Simulation summary

Formula	Symmetry	Theory	Remark	Piezoelectric coefficient e14 [C m⁻²]	Piezoelectric coefficient e16 [C m⁻²]	Piezoelectric coefficient e21 [C m⁻²]	Piezoelectric coefficient e22 [C m⁻²]	Piezoelectric coefficient e23 [C m⁻²]	Piezoelectric coefficient e25 [C m⁻²]
monoclinic AlCaSiN3	P2_1	r2SCAN meta-GGA	signs depend on the cell's orientation	0.12	0.19	0.28	-0.38	0.46	0.01